{"compound": "reaction Ru(acac)2(CO)2* + H* → Ru(acac)(CO)2* + Hacac* on Ru(0001)", "system": "Hacac: acetylacetone (enol), acac: acetylacetonate", "method": "harmonic transition-state theory on r²SCAN+rVV10//rev-vdW-DF2", "remark": "the same calculation in rev-vdW-DF2 missed its lab check on barriers; a lower path, on which other bonds change too, may exist; only an estimate, as no saddle converged", "log₁₀(k1/s⁻¹), forward step, per site with θ = 1 for each adsorbed reactant, T = 200 °C": 0.1, "log₁₀(k1/s⁻¹), forward step, per site with θ = 1 for each adsorbed reactant, T = 300 °C": 2.6, "log₁₀(k1/s⁻¹), forward step, per site with θ = 1 for each adsorbed reactant, T = 400 °C": 4.4, "lg(k_rev/s⁻¹) at 300 °C, site-normalised, unit coverages": -4.3}
{"compound": "elementary step Mo(PF2)2(PF3)3* + * → Mo(PF2)(PF3)3* + PF2* on Mo(110)", "method": "harmonic transition-state theory on rev-vdW-DF2", "remark": "this method missed its lab check on barriers; a bond is so stretched that an adsorbate may be little more than its pieces; the path may not begin at the reactant's pose", "log10 k_fwd (s⁻¹) at 200 °C": 9.4, "log10 k_fwd (s⁻¹) at 300 °C": 10.0, "log10 k_fwd (s⁻¹) at 400 °C": 10.5}
{"compound": "the reaction CF3CO* → CF2CO* + F* on Rh(211)", "method": "harmonic transition-state theory on rev-vdW-DF2", "remark": "this method missed its lab check on barriers", "log10 k_fwd (s⁻¹) at 200 °C": 3.2, "log10 k_fwd (s⁻¹) at 300 °C": 4.8, "log10 k_fwd (s⁻¹) at 400 °C": 6.0, "lg(k_rev/s⁻¹) at 300 °C, site-normalised, unit coverages": -1.4}
{"compound": "the reaction Ir(CH2CHCHCH2)* → Ir(CH2CHCCH2)* + H* on Ir(111)", "method": "harmonic transition-state theory on r²SCAN+rVV10//rev-vdW-DF2", "remark": "the same calculation in rev-vdW-DF2 missed its lab check on barriers", "log10 k_fwd (s⁻¹) at 200 °C": 5.0, "log10 k_fwd (s⁻¹) at 300 °C": 6.2, "log10 k_fwd (s⁻¹) at 400 °C": 7.0, "lg(k_rev/s⁻¹) at 300 °C, site-normalised, unit coverages": 6.4}